DFT results

Q: What does r2SCAN give for Y2Hf2Sn2N (I4/mmm)?
A: The principal EFG component Vzz at the Y site is -3.49 ×10²¹ V/m², the (Vxx − Vyy)/Vzz at the Y site is 0.00, the principal EFG component Vzz at the Hf site is -39.9 ×10²¹ V/m², the (Vxx − Vyy)/Vzz at the Hf site is 0.08, the modulus of the hafnium nuclear quadrupole coupling e²Qq/h is 3253 MHz and the highest zero-field quadrupole resonance frequency of the Hf nuclei is 697 MHz.

Q: What does r2SCAN give for Ba2Ca3InAl5 (P-6m2)?
A: The imaginary part of the interband dielectric function at 3 eV is 10 and the imaginary part of the interband dielectric function at 5 eV is 4.9.

Q: What does r2SCAN+rVV10 give for triclinic C₉H₁₇CoN₆ (P1̄, no. 2)?
A: The energy above hull (E_hull) is 147 meV atom⁻¹, the cohesive energy Ec is 4.43 eV per atom and the density is 1.54 g/cc.

Q: What does HSE06 give for monoclinic AgHg₂InSe₄ (Cm, no. 8)?
A: The computed smallest direct gap is 0.23 eV, the computed band-gap energy (incl. SOC) is 0.20 eV and the computed lowest direct bandgap including spin-orbit interaction is 0.20 eV.

Q: What does r2SCAN give for orthorhombic LaCr₂B₆ (Immm, no. 71)?
A: The elastic stiffness C11 is 384 GPa, the elastic stiffness C12 is 67.3 GPa, the elastic stiffness C13 is 68.7 GPa, the elastic stiffness C22 is 365 GPa, the elastic stiffness C23 is 126 GPa and the elastic stiffness C33 is 495 GPa.

Task: estimate the r2SCAN result for Ba8AlSn2 (C2/m).
Answer: largest sphere-integrated spin magnetisation 0.28 μB

Task: estimate the r2SCAN+rVV10 result for monoclinic K₂Pa₂UTe₆ (C2/m, no. 12).
Answer: site-resolved magnetic moment (Pa) 1.28 μB and site-resolved magnetic moment (U) 2.70 μB

Q: What does r2SCAN give for tetragonal BaCu₂Se₂ (I4/mmm, no. 139)?
A: The modulus of the copper nuclear quadrupole coupling e²Qq/h is 1.32 MHz, the highest zero-field quadrupole resonance frequency of the Cu nuclei is 0.662 MHz, the principal EFG component Vzz at the Se site is 0.45 ×10²¹ V/m² and the (Vxx − Vyy)/Vzz at the Se site is 0.00.

Task: estimate the r2SCAN+U shifted to the HSE06 gap result for tetragonal Mg₃₀CoFeO₃₂ (P4/mmm, no. 123).
Answer: static index of refraction (electronic only) 1.73, high-frequency dielectric constant 2.98, optical constant n at 589 nm 1.75, zero-frequency electronic birefringence Δn(0) 0.010, birefringence at 589 nm 0.012 and Abbe's number 56

Q: What does r2SCAN+U+rVV10 give for orthorhombic ordered TiI₀.₅Cl₁.₅ (Pmn2₁, no. 31)?
A: The energy above hull (E_hull) is 27 meV atom⁻¹, the density is 3.41 g/cc and the E_form (SOC) is -1.634 eV per atom.

Q: What does r2SCAN+rVV10 give for YMnInTe3 (P21/m)?
A: The effective mass of electrons is 1.20 m0.

Q: What does r2SCAN give for CaLaAuZn (F-43m)?
A: The shear elastic modulus is 23.0 GPa, the Young's modulus is 60.8 GPa, the ν is 0.32, the density is 7.26 g/cc, the K is 56.3 GPa and the universal anisotropy index A^U is 0.02.

Task: estimate the r2SCAN result for A15 Mo₃Sn (Pm3̄n, no. 223).
Answer: Bader volume averaged over Mo sites 16.1 Å3 and Bader volume averaged over Sn sites 17.7 Å3

Q: What does r2SCAN give for tetragonal Sc₄Pt₅Cu (P4/mmm, no. 123)?
A: The principal EFG component Vzz at the Cu site is 5.30 ×10²¹ V/m², the (Vxx − Vyy)/Vzz at the Cu site is 0.00, the modulus of the copper nuclear quadrupole coupling e²Qq/h is 28.2 MHz and the highest zero-field quadrupole resonance frequency of the Cu nuclei is 14.1 MHz.

Q: What does r2SCAN give for tetragonal ordered Ba₀.₇₅Sr₀.₂₅F₂ (I4/mmm, no. 139)?
A: The Bader volume averaged over Ba sites is 24.0 Å3, the Bader volume averaged over Sr sites is 17.1 Å3 and the Bader volume averaged over F sites is 16.4 Å3.

Task: estimate the r2SCAN result for RhPtBi2 (P-3m1).
Answer: Re εr at 633 nm wavelength -12 and absorptive part ε2 of the complex permittivity for 633 nm light 18